Relaxed structures from a DFT study of these cases:
- an O vacancy with Mg in place of Hf beside it near the interface of monoclinic HfO2(001) on amorphous SiO2
- an O vacancy near the interface of monoclinic HfO2(001) on amorphous SiO2

They can include metastable forms and reference structures, such as a clean host or a free molecule. Learned potentials proposed many of the starting structures, and made any amorphous part.

A periodic cell (Hf49MgO177Si39, charge +1, net moment 1 μB), relaxed in r2SCAN:
266
Lattice="11.4649 0 0 0.1224 11.5557 0 0 0 26.6217" pbc="T T T"
O 10.489 1.843 0.109
O 0.529 4.085 0.054
O 2.887 8.645 0.095
O 7.944 8.845 0.118
O 3.446 11.323 0.091
O 1.178 6.738 0.208
O 6.156 4.162 0.3
O 2.783 2.3 0.511
O 9.654 5.31 0.539
O 0.596 9.32 0.512
O 7.456 0.263 0.63
Hf 5.683 11.409 0.68
O 5.471 7.016 0.77
Hf 3.558 6.788 0.953
Hf 10.004 9.027 0.979
Hf 0.784 2.244 1.217
Hf 7.763 4.505 1.236
Hf 9.128 0.796 1.404
Hf 4.728 3.197 1.374
Hf 0.143 5.593 1.58
Hf 2.414 10.106 1.55
Hf 6.837 8.002 1.683
O 1.2 0.324 1.784
O 8.317 2.703 1.816
O 3.617 4.905 1.754
O 5.866 9.74 1.898
O 10.649 7.371 2.014
O 5.484 1.465 2.368
O 10.142 10.705 2.415
O 0.923 3.788 2.539
O 7.763 6.178 2.468
O 3.305 8.371 2.578
O 10.825 1.762 2.746
O 8.628 8.686 2.736
O 6.306 4.041 2.823
O 1.69 6.291 2.826
O 3.868 10.982 2.778
O 3.547 2.862 3.228
O 10.341 5.131 3.24
O 8.153 0.574 3.294
O 1.255 9.746 3.279
O 5.909 7.6 3.511
Hf 0.227 0.015 3.656
Hf 7.154 2.312 3.681
Hf 2.635 4.633 3.689
Hf 9.519 6.988 3.713
Hf 4.854 9.37 3.749
Hf 3.986 1.068 4.023
Hf 10.873 3.367 4.146
Hf 1.793 7.95 4.133
Hf 8.688 10.322 4.106
Hf 6.34 5.704 4.164
O 1.952 0.787 4.427
O 8.867 3.049 4.519
O 4.339 5.417 4.472
O 6.675 10.057 4.465
O 11.25 7.572 4.585
O 5.879 1.328 5.041
O 1.316 3.654 5.088
O 8.24 5.944 5.121
O 10.573 10.563 5.072
O 3.669 8.266 5.174
O 11.165 1.484 5.346
O 6.611 3.795 5.389
O 2.082 6.096 5.423
O 8.974 8.405 5.387
O 4.386 10.742 5.353
O 3.61 2.074 5.899
O 1.391 9.006 5.939
O 8.308 11.329 5.948
O 10.509 4.411 5.961
O 5.983 6.611 6.06
Hf 1.609 1.757 6.284
Hf 8.495 4.07 6.341
Hf 6.301 11.002 6.29
Hf 3.958 6.384 6.358
Hf 10.88 8.654 6.35
Hf 9.941 0.434 6.73
Hf 5.328 2.763 6.712
Hf 0.776 5.089 6.763
Hf 7.732 7.362 6.776
Hf 3.135 9.68 6.758
O 4.375 4.556 7.132
O 6.757 9.149 7.096
O 2.199 11.482 7.1
O 9.018 2.269 7.167
O 11.35 6.894 7.261
O 6.239 1.085 7.665
O 1.656 3.4 7.679
O 10.917 10.292 7.69
O 8.604 5.683 7.774
O 4.043 7.97 7.787
O 0.137 1.31 7.948
O 4.823 10.541 7.922
O 7.036 3.657 7.992
O 2.458 5.971 8.049
O 9.376 8.217 8.054
O 4.262 2.438 8.545
O 8.868 0.108 8.557
O 11.166 4.758 8.632
O 2.042 9.299 8.555
O 6.685 7.06 8.694
Hf 7.918 1.894 8.905
Hf 3.333 4.235 8.949
Hf 5.735 8.852 8.9
Hf 1.17 11.158 8.942
Hf 10.249 6.544 9.065
Hf 4.698 0.609 9.318
Hf 0.149 2.915 9.352
Hf 7.12 5.226 9.414
Hf 2.522 7.541 9.414
Hf 9.456 9.86 9.362
O 7.463 9.575 9.72
O 2.777 0.13 9.794
O 9.632 2.407 9.947
O 5.112 4.91 9.855
O 0.555 7.214 9.962
O 2.003 3.268 10.228
O 6.637 0.839 10.26
O 11.325 10.165 10.286
O 8.97 5.412 10.391
O 4.419 7.794 10.433
O 0.5 1.094 10.498
O 7.326 3.327 10.535
O 5.201 10.217 10.484
O 2.861 5.632 10.632
O 9.715 7.958 10.775
O 4.37 1.59 11.096
Mg 2.382 1.53 11.231
O 9.039 10.954 11.177
O 11.229 3.888 11.257
O 2.146 9.077 11.261
O 6.728 6.138 11.547
Hf 9.194 3.692 11.597
Hf 7.085 10.502 11.568
Hf 4.739 5.833 11.655
Hf 0.143 8.302 11.717
Hf 10.68 0.232 11.771
Hf 6.128 2.201 11.789
Hf 3.973 9.287 11.823
Hf 1.548 4.573 11.993
Hf 8.402 7.087 12.397
O 7.411 8.789 12.384
O 4.992 3.869 12.484
O 1.502 6.935 12.491
O 10.637 9.915 12.68
O 2.495 2.89 12.762
O 7.2 0.658 12.889
O 9.657 1.688 12.872
O 4.045 7.665 13.031
O 5.212 10.624 12.965
O 0.743 0.447 13.1
O 7.625 3.084 13.059
O 9.363 5.036 13.074
O 10.526 7.167 13.211
O 3.259 5.366 13.258
Si 3.915 3.11 13.501
O 4.781 1.655 13.603
O 0.493 4.86 13.629
Si 2.7 6.853 13.569
Si 8.227 1.705 13.67
Si 10.609 5.653 13.942
Si 4.927 0.111 14.204
O 1.42 9.701 14.16
O 8.076 6.967 14.362
Si 0.72 11.201 14.468
O 3.703 11.181 14.912
O 3.779 3.501 15.025
O 2.226 7.336 15.038
O 10.658 10.942 14.976
O 8.106 1.622 15.283
O 6.019 0.16 15.374
O 10.426 5.427 15.537
Si 1.53 8.724 15.496
O 8.867 9.113 15.667
O 1.331 0.284 15.769
Si 8.172 7.636 15.811
O 11.464 8.635 15.982
Si 10.277 9.762 16.047
Si 6.782 1.315 16.225
Si 2.817 11.102 16.26
O 5.873 2.657 16.398
O 6.692 7.778 16.412
Si 4.497 3.535 16.46
O 2.465 9.536 16.549
O 4.714 5.101 16.773
O 8.983 6.855 17.002
Si 10.244 5.849 17.09
O 3.378 0.278 17.502
O 3.414 2.922 17.482
O 10.267 10.411 17.503
O 0.121 6.596 17.604
O 7.121 0.72 17.683
O 4.508 7.662 17.657
Si 6.017 8.267 17.783
O 6.251 9.856 17.846
Si 4.158 6.095 17.934
O 2.578 5.941 18.118
O 10.021 4.664 18.213
Si 3.025 1.63 18.353
O 1.457 1.585 18.701
Si 6.978 11.02 18.706
Si 1.186 6.371 18.795
Si 10.036 10.573 19.089
O 6.611 7.664 19.176
O 4.949 5.619 19.259
O 8.427 10.62 19.333
O 10.666 0.361 19.551
O 3.967 1.673 19.643
O 1.369 7.728 19.634
Si 10.702 4.375 19.694
O 0.631 5.197 19.752
Si 0.352 1.44 19.886
O 10.74 9.343 19.881
O 5.918 11.323 19.882
O 11.029 2.831 19.982
Si 6.114 6.401 20.056
O 7.365 5.435 20.322
Si 0.723 8.919 20.493
O 1.787 10.154 20.456
Si 4.804 0.761 20.677
O 9.777 4.848 20.933
O 1.167 1.018 21.242
O 5.825 1.714 21.473
O 5.449 6.81 21.484
Si 8.311 5 21.56
Si 2.18 11.247 21.606
O 3.784 11.553 21.568
O 5.207 4.186 21.989
O 0.537 8.483 22.046
O 7.736 3.577 22.147
Si 6.233 2.986 22.359
Si 5.024 5.69 22.574
O 8.283 6.175 22.701
O 1.709 10.603 23.038
O 3.533 5.826 23.116
Si 0.74 9.323 23.414
O 6.046 2.444 23.884
O 5.992 5.819 23.866
Si 7.385 6.591 24.004
O 10.771 9.798 23.968
O 10.125 0.694 24.332
O 7.111 8.156 24.267
O 11.223 2.986 24.417
O 1.708 4.666 24.37
O 8.275 10.409 24.506
O 3.522 1.423 24.585
Si 3.217 5.166 24.57
O 1.339 8.392 24.594
O 10.709 5.508 24.76
Si 9.804 10.761 24.809
Si 4.804 2.418 24.893
O 4.145 3.882 24.94
Si 0.325 4.357 25.064
Si 11.084 1.611 25.206
O 8.141 6.019 25.329
Si 7.272 9.407 25.3
O 1.119 1.072 25.677
O 3.455 6.212 25.721
O 5.94 10.193 25.727
Si 9.687 6.219 25.784
Si 2.754 1.091 25.976
O 10.141 7.729 26.015
Si 1.387 8.22 26.193
O 5.218 1.823 26.367
O 9.973 10.772 26.431

A periodic cell (Hf49MgO177Si39, charge +2), relaxed in r2SCAN:
266
Lattice="11.4649 0 0 0.1224 11.5557 0 0 0 26.6217" pbc="T T T"
O 10.495 1.839 0.103
O 0.526 4.098 0.053
O 2.865 8.657 0.103
O 7.93 8.839 0.122
O 3.455 11.336 0.09
O 1.156 6.758 0.186
O 6.142 4.159 0.283
O 2.778 2.301 0.518
O 9.639 5.301 0.54
O 0.567 9.332 0.484
O 7.436 0.271 0.641
Hf 5.64 11.407 0.722
O 5.403 6.99 0.81
Hf 3.478 6.793 1.03
Hf 9.981 9.017 0.988
Hf 0.778 2.244 1.219
Hf 7.754 4.498 1.236
Hf 9.139 0.791 1.409
Hf 4.705 3.195 1.398
Hf 0.117 5.586 1.587
Hf 2.395 10.115 1.556
Hf 6.811 7.98 1.681
O 1.188 0.326 1.783
O 8.289 2.685 1.786
O 3.595 4.889 1.755
O 5.854 9.724 1.896
O 10.638 7.368 2.011
O 5.469 1.447 2.368
O 10.126 10.69 2.408
O 0.904 3.784 2.543
O 7.743 6.164 2.462
O 3.287 8.372 2.582
O 10.802 1.753 2.735
O 8.601 8.67 2.73
O 6.286 4.025 2.812
O 1.705 6.295 2.79
O 3.867 10.976 2.763
O 3.536 2.853 3.236
O 10.33 5.129 3.234
O 8.143 0.568 3.292
O 1.235 9.74 3.267
O 5.892 7.59 3.509
Hf 0.204 0.01 3.665
Hf 7.13 2.298 3.692
Hf 2.612 4.622 3.705
Hf 9.496 6.982 3.723
Hf 4.838 9.36 3.762
Hf 3.964 1.055 4.043
Hf 1.77 7.947 4.147
Hf 8.662 10.31 4.113
Hf 10.854 3.357 4.156
Hf 6.317 5.687 4.176
O 1.934 0.764 4.432
O 8.845 3.054 4.492
O 4.317 5.405 4.47
O 6.652 10.044 4.465
O 11.232 7.563 4.578
O 5.859 1.317 5.039
O 1.302 3.641 5.093
O 8.22 5.937 5.116
O 10.549 10.558 5.065
O 3.648 8.258 5.175
O 11.144 1.478 5.334
O 6.588 3.783 5.381
O 2.058 6.087 5.412
O 8.955 8.396 5.382
O 4.365 10.735 5.353
O 3.587 2.059 5.901
O 1.365 9.008 5.929
O 8.28 11.306 5.943
O 10.488 4.392 5.959
O 5.959 6.596 6.059
Hf 1.586 1.746 6.296
Hf 8.47 4.059 6.346
Hf 6.274 10.988 6.31
Hf 3.93 6.365 6.375
Hf 10.854 8.642 6.36
Hf 9.913 0.428 6.729
Hf 5.304 2.75 6.726
Hf 0.756 5.075 6.781
Hf 7.711 7.35 6.788
Hf 3.112 9.667 6.773
O 8.962 2.243 7.13
O 4.35 4.537 7.136
O 6.731 9.136 7.1
O 2.193 11.481 7.12
O 11.324 6.878 7.249
O 6.204 1.067 7.661
O 1.639 3.377 7.69
O 10.889 10.284 7.682
O 8.577 5.661 7.77
O 4.015 7.955 7.787
O 0.109 1.299 7.932
O 4.79 10.521 7.935
O 7.002 3.642 7.985
O 2.436 5.946 8.049
O 9.354 8.203 8.047
O 8.833 0.097 8.54
O 2.002 9.282 8.537
O 4.232 2.417 8.552
O 11.149 4.737 8.627
O 6.663 7.042 8.688
Hf 7.876 1.88 8.901
Hf 5.697 8.829 8.915
Hf 1.129 11.147 8.944
Hf 3.3 4.212 8.97
Hf 10.228 6.524 9.071
Hf 4.635 0.594 9.351
Hf 0.132 2.892 9.366
Hf 7.091 5.205 9.423
Hf 2.49 7.538 9.435
Hf 9.42 9.854 9.369
O 7.436 9.538 9.725
O 2.724 0.084 9.849
O 9.593 2.468 9.868
O 5.082 4.897 9.852
O 0.537 7.148 9.945
O 6.59 0.822 10.255
O 1.987 3.223 10.259
O 11.301 10.099 10.255
O 8.946 5.391 10.396
O 4.418 7.773 10.433
O 0.41 1.043 10.487
O 7.287 3.304 10.53
O 5.176 10.195 10.496
O 2.832 5.616 10.652
O 9.679 7.919 10.763
O 4.324 1.559 11.126
O 2.146 8.967 11.202
O 9.011 10.96 11.153
O 11.218 3.862 11.267
Mg 2.292 1.449 11.355
O 6.708 6.115 11.532
Hf 9.183 3.655 11.575
Hf 7.079 10.498 11.567
Hf 4.718 5.821 11.663
Hf 0.106 8.252 11.728
Hf 10.695 0.085 11.828
Hf 6.101 2.175 11.799
Hf 3.95 9.271 11.834
Hf 1.547 4.544 12.009
Hf 8.378 7.057 12.373
O 7.401 8.769 12.374
O 4.992 3.854 12.49
O 1.487 6.933 12.58
O 10.973 9.857 12.695
O 9.682 1.622 12.849
O 2.496 2.894 12.798
O 7.198 0.641 12.888
O 0.932 0.469 13.029
O 7.651 3.048 13.03
O 4.063 7.635 13.014
O 5.2 10.616 12.98
O 9.333 5.002 13.078
O 10.486 7.115 13.196
O 3.258 5.351 13.273
Si 3.923 3.103 13.525
O 4.787 1.644 13.623
O 0.471 4.842 13.636
Si 2.727 6.842 13.611
Si 8.259 1.673 13.651
Si 10.576 5.617 13.953
Si 4.972 0.102 14.232
O 1.685 9.738 14.199
O 8.067 6.966 14.352
Si 0.9 11.207 14.397
O 10.809 10.962 14.896
O 3.8 3.506 15.045
O 3.814 11.168 15.033
O 2.343 7.348 15.096
O 8.174 1.63 15.267
O 6.113 0.172 15.354
O 10.397 5.399 15.543
Si 1.66 8.755 15.527
O 8.974 9.129 15.536
O 1.419 0.322 15.743
Si 8.224 7.691 15.779
O 0.097 8.652 15.905
Si 10.377 9.779 15.956
Si 6.844 1.342 16.209
Si 2.865 11.131 16.332
O 5.938 2.689 16.355
O 6.763 7.893 16.402
Si 4.563 3.564 16.457
O 4.776 5.136 16.749
O 2.498 9.571 16.656
O 9.034 6.924 16.978
Si 10.255 5.871 17.091
O 10.308 10.417 17.418
O 3.513 2.969 17.518
O 3.389 0.323 17.583
O 0.158 6.592 17.57
O 4.558 7.686 17.621
O 7.154 0.769 17.68
Si 6.051 8.322 17.775
Si 4.2 6.123 17.907
O 6.243 9.914 17.866
O 2.619 5.964 18.097
O 10.008 4.71 18.231
Si 3.069 1.702 18.395
O 1.495 1.716 18.711
Si 7.011 11.07 18.701
Si 1.218 6.37 18.77
Si 10.081 10.598 19.007
O 4.98 5.654 19.242
O 6.633 7.707 19.172
O 8.476 10.649 19.276
O 10.725 0.385 19.453
O 1.383 7.722 19.623
O 3.995 1.733 19.698
Si 10.708 4.4 19.699
O 0.657 5.193 19.724
O 10.777 9.37 19.811
Si 0.369 1.483 19.86
O 5.978 11.39 19.899
O 11.002 2.849 19.997
Si 6.132 6.444 20.048
O 7.385 5.484 20.333
O 1.817 10.153 20.437
Si 0.739 8.931 20.454
Si 4.83 0.789 20.701
O 9.8 4.892 20.949
O 1.172 1.021 21.214
O 5.831 1.721 21.549
O 5.448 6.835 21.479
O 3.677 0.001 21.563
Si 8.328 5.037 21.563
Si 2.192 11.257 21.58
O 5.2 4.207 21.994
O 0.516 8.513 22.014
O 7.742 3.618 22.152
Si 6.243 3.024 22.378
Si 5.02 5.716 22.564
O 8.291 6.202 22.722
O 1.704 10.622 23.017
O 3.535 5.861 23.134
Si 0.739 9.341 23.383
O 6.069 2.529 23.926
O 5.98 5.835 23.867
Si 7.373 6.603 24.007
O 10.775 9.799 23.978
O 10.125 0.697 24.332
O 7.087 8.167 24.28
O 11.234 2.987 24.414
O 1.688 4.705 24.364
O 8.27 10.409 24.502
O 3.548 1.454 24.599
Si 3.198 5.191 24.571
O 1.344 8.408 24.566
O 10.681 5.501 24.759
Si 9.799 10.764 24.798
Si 4.817 2.464 24.913
O 4.118 3.915 24.977
Si 0.312 4.365 25.061
Si 11.091 1.612 25.199
O 8.111 6.028 25.347
Si 7.266 9.415 25.304
O 1.127 1.071 25.668
O 5.948 10.221 25.747
O 3.39 6.23 25.757
Si 9.662 6.211 25.784
Si 2.758 1.104 25.973
O 10.12 7.723 26.015
Si 1.377 8.244 26.163
O 5.226 1.852 26.388
O 9.935 10.776 26.433

A periodic cell (Hf49MgO177Si39, charge -2), relaxed in r2SCAN:
266
Lattice="11.4649 0 0 0.1224 11.5557 0 0 0 26.6217" pbc="T T T"
O 10.497 1.834 0.103
O 0.524 4.085 0.053
O 2.871 8.647 0.091
O 7.933 8.838 0.111
O 3.452 11.325 0.076
O 1.153 6.735 0.187
O 6.169 4.175 0.294
O 2.77 2.302 0.497
O 9.642 5.308 0.518
O 0.58 9.319 0.512
O 7.448 0.255 0.62
Hf 5.67 11.413 0.724
O 5.442 7.027 0.763
Hf 3.533 6.789 0.985
Hf 9.99 9.024 0.992
Hf 0.779 2.237 1.233
Hf 7.768 4.494 1.252
Hf 9.118 0.79 1.414
Hf 4.743 3.205 1.397
Hf 0.134 5.589 1.594
Hf 2.411 10.106 1.557
O 3.619 4.896 1.735
Hf 6.823 7.984 1.693
O 1.196 0.321 1.763
O 8.319 2.69 1.799
O 5.875 9.735 1.892
O 10.631 7.359 1.992
O 5.481 1.447 2.351
O 10.134 10.691 2.391
O 0.92 3.778 2.54
O 7.751 6.168 2.461
O 3.301 8.366 2.56
O 10.817 1.749 2.736
O 8.619 8.672 2.724
O 6.301 4.019 2.817
O 1.703 6.283 2.79
O 3.88 10.978 2.752
O 3.561 2.865 3.226
O 10.335 5.123 3.224
O 8.146 0.564 3.283
O 1.256 9.747 3.262
O 5.896 7.589 3.499
Hf 0.22 0.014 3.667
Hf 7.153 2.304 3.707
Hf 2.626 4.627 3.71
Hf 9.503 6.982 3.73
Hf 4.849 9.365 3.762
Hf 3.981 1.062 4.042
Hf 1.784 7.941 4.141
Hf 8.673 10.308 4.122
Hf 10.87 3.358 4.171
Hf 6.33 5.692 4.193
O 1.947 0.793 4.39
O 8.864 3.045 4.496
O 4.331 5.404 4.454
O 6.664 10.034 4.461
O 11.24 7.562 4.551
O 5.877 1.326 5.024
O 10.564 10.564 5.04
O 1.323 3.646 5.087
O 8.24 5.939 5.111
O 3.659 8.267 5.147
O 11.162 1.479 5.33
O 4.386 10.746 5.335
O 6.615 3.79 5.379
O 2.074 6.087 5.396
O 8.971 8.4 5.371
O 3.605 2.047 5.895
O 1.371 8.983 5.899
O 8.293 11.305 5.927
O 10.507 4.384 5.952
O 5.969 6.598 6.047
Hf 1.599 1.737 6.305
Hf 6.286 10.968 6.328
Hf 8.489 4.053 6.368
Hf 3.932 6.366 6.387
Hf 10.867 8.626 6.366
Hf 9.924 0.418 6.738
Hf 5.323 2.755 6.737
Hf 0.784 5.057 6.811
Hf 7.717 7.354 6.811
Hf 3.115 9.667 6.762
O 2.149 11.455 7.03
O 8.98 2.238 7.124
O 4.377 4.544 7.112
O 6.75 9.134 7.102
O 11.329 6.855 7.222
O 6.223 1.059 7.645
O 10.881 10.271 7.643
O 1.67 3.344 7.684
O 4.022 7.967 7.737
O 8.591 5.646 7.761
O 0.116 1.285 7.941
O 4.809 10.51 7.92
O 7.022 3.632 7.987
O 2.454 5.928 8.024
O 9.368 8.186 8.037
O 8.833 0.082 8.519
O 4.282 2.45 8.536
O 1.99 9.281 8.467
O 11.171 4.699 8.616
O 6.691 7.042 8.666
Hf 7.912 1.874 8.923
Hf 1.135 11.137 8.938
Hf 3.329 4.23 8.992
Hf 5.669 8.813 8.962
Hf 10.255 6.504 9.082
Hf 4.663 0.617 9.343
Hf 0.205 2.857 9.422
Hf 7.107 5.214 9.447
Hf 9.397 9.838 9.382
Hf 2.508 7.579 9.467
O 2.762 0.121 9.661
O 7.405 9.517 9.752
O 9.636 2.438 9.87
O 5.106 4.907 9.85
O 0.536 7.112 9.914
O 6.641 0.83 10.25
O 11.28 10.109 10.206
O 2.023 3.285 10.254
O 4.455 7.673 10.3
O 8.979 5.384 10.394
O 0.493 1.004 10.532
O 7.335 3.311 10.527
O 5.146 10.246 10.522
O 2.834 5.645 10.64
O 9.691 7.922 10.73
O 4.358 1.583 11.096
O 2.123 8.904 11.07
O 9.005 10.955 11.146
O 11.249 3.859 11.269
O 6.732 6.157 11.494
Hf 9.22 3.624 11.589
Hf 4.705 5.994 11.602
Hf 7.077 10.474 11.608
Mg 2.395 1.052 11.663
Hf 0.126 8.301 11.697
Hf 10.703 0.03 11.83
Hf 6.111 2.203 11.781
Hf 3.79 9.695 11.925
Hf 1.591 4.542 12.008
Hf 8.421 7.05 12.373
O 7.587 8.802 12.436
O 5 3.884 12.455
O 1.438 6.967 12.58
O 11.026 9.859 12.722
O 9.643 1.664 12.793
O 2.522 2.9 12.814
O 7.21 0.662 12.879
O 7.622 3.084 13.05
O 3.95 7.867 12.986
O 9.372 4.952 13.078
O 5.384 10.556 13.078
O 0.661 0.642 13.231
O 3.314 5.488 13.229
O 10.462 7.108 13.2
Si 3.966 3.123 13.483
O 4.8 1.656 13.638
Si 8.245 1.706 13.627
O 0.508 4.821 13.643
Si 2.714 6.967 13.554
Si 10.612 5.603 13.911
Si 4.936 0.095 14.226
O 1.6 9.823 14.303
O 8.01 6.872 14.358
Si 0.779 11.267 14.511
O 3.876 3.592 15
O 2.306 7.389 15.082
O 10.737 10.977 15.107
O 3.87 11.081 15.134
O 8.177 1.664 15.259
O 6.081 0.236 15.369
O 10.414 5.383 15.523
Si 1.599 8.768 15.547
O 8.924 9.049 15.555
O 1.431 0.364 15.816
Si 8.173 7.609 15.753
O 11.509 8.593 15.952
Si 10.316 9.704 16.008
Si 6.85 1.376 16.189
O 5.963 2.735 16.41
Si 4.571 3.585 16.431
O 6.72 7.831 16.416
Si 2.841 11.098 16.358
O 2.42 9.557 16.724
O 4.756 5.147 16.806
O 8.963 6.835 16.98
Si 10.218 5.826 17.052
O 3.485 2.94 17.44
O 10.178 10.207 17.529
O 3.35 0.281 17.647
O 0.09 6.566 17.597
O 7.178 0.78 17.667
O 4.53 7.71 17.669
Si 6.044 8.313 17.776
Si 4.16 6.146 17.929
O 6.288 9.899 17.866
O 2.577 5.988 18.116
O 9.99 4.648 18.2
Si 3.039 1.706 18.358
O 1.465 1.767 18.7
Si 6.998 11.098 18.687
Si 1.16 6.357 18.773
Si 10.023 10.564 19.072
O 6.616 7.702 19.187
O 4.911 5.681 19.288
O 10.724 0.36 19.391
O 8.427 10.71 19.379
O 1.288 7.703 19.642
O 3.945 1.797 19.685
Si 10.674 4.367 19.671
O 0.629 5.151 19.716
Si 0.342 1.468 19.828
O 5.907 11.424 19.837
O 10.948 2.816 20.003
O 10.704 9.393 19.975
Si 6.099 6.445 20.059
O 7.339 5.457 20.314
O 1.792 10.121 20.445
Si 0.698 8.913 20.506
Si 4.785 0.827 20.657
O 9.762 4.882 20.911
O 1.134 0.996 21.185
O 3.644 0.018 21.521
O 5.806 1.736 21.507
Si 8.297 5.03 21.543
O 5.452 6.845 21.502
Si 2.166 11.245 21.567
O 5.199 4.214 21.992
O 7.727 3.608 22.14
O 0.551 8.47 22.061
Si 6.224 3.017 22.374
Si 5.017 5.718 22.582
O 8.269 6.212 22.677
O 1.702 10.617 23.011
O 3.527 5.854 23.123
Si 0.738 9.338 23.414
O 6.054 2.486 23.901
O 5.994 5.835 23.866
O 10.76 9.817 23.937
Si 7.383 6.62 23.995
O 10.117 0.702 24.327
O 7.092 8.18 24.258
O 11.23 2.983 24.416
O 1.702 4.673 24.362
O 8.266 10.413 24.497
O 3.531 1.442 24.583
Si 3.206 5.187 24.58
O 1.334 8.42 24.597
O 10.706 5.503 24.749
Si 9.795 10.765 24.805
Si 4.805 2.441 24.91
O 4.141 3.903 24.925
Si 0.323 4.358 25.07
Si 11.09 1.605 25.206
O 8.149 6.036 25.297
Si 7.257 9.424 25.312
O 1.125 1.049 25.637
O 3.436 6.232 25.726
O 5.928 10.211 25.727
Si 9.689 6.228 25.776
Si 2.754 1.094 25.972
O 10.136 7.74 25.989
Si 1.371 8.223 26.2
O 5.218 1.844 26.373
O 9.97 10.764 26.416
